First-principles data

cubic iron nickel boride Fe₃Ni₂₀B₆ (Fm3̄m, cubic) by DFT (r2SCAN) => shear elastic modulus 98 GPa, Young's modulus (Y) 259 GPa
tetragonal Ta-Re-Au compound Ta₆ReAu (P4/mmm, tetragonal) by r2SCAN+rVV10 => shear elastic modulus 79 GPa, Young's modulus (Y) 213 GPa
Sr2SnO4 (P42/ncm) by r2SCAN+rVV10 => shear elastic modulus 57 GPa, Young's modulus (Y) 149 GPa
trigonal CdMnTeO₆ (P312, trigonal) by r2SCAN+U => shear elastic modulus 59 GPa, Young's modulus (Y) 155 GPa